First-principles data

r²SCAN+U gives monoclinic RbTl2PuF6 in P21/c a calculated E_g of 1.62 eV. DFT (r2SCAN) predicts that orthorhombic ordered LaIn0.5Al2.5 in Amm2 has a calculated E_g of 0.00 eV. DFT (r2SCAN) predicts that tetragonal Ti2VMn5B2 in P4/mbm has a calculated E_g of 0.00 eV. GW (G₀W₀@r²SCAN) predicts that rhombohedral CdAl4As4S in R3m has a calculated E_g of 2.63 eV. hybrid DFT (HSE06) gives rhombohedral RbAg2YCl6 in R3 a calculated E_g of 3.93 eV. DFT (r2SCAN) predicts that orthorhombic AgSn2Se3 in Immm has a calculated E_g of 0.00 eV. r²SCAN+rVV10 gives C12H16N2 in P21/c a calculated E_g of 5.84 eV. hybrid DFT (HSE06) gives tetragonal LiLa2AgO2Se2 in P-4m2 a calculated E_g of 2.97 eV. hybrid DFT (HSE06) gives cubic BaLaFeTiO6 in F-43m a calculated E_g of 3.35 eV. DFT (r2SCAN) gives triclinic Au5AlSn4 in P-1 a calculated E_g of 0.00 eV. r²SCAN+rVV10 gives cubic Rb3Sn4Cl12 in Im-3 a calculated E_g of 0.00 eV. DFT (r2SCAN) gives rhombohedral SrScS2 in R-3m a calculated E_g of 0.00 eV.